First-principles data

crystal	symmetry	theory	remark	highest Γ-point phonon frequency [cm-1]
monoclinic LaNb2O6	#12	SevenNet-l3i5 (machine-learned potential)	without LO-TO splitting	752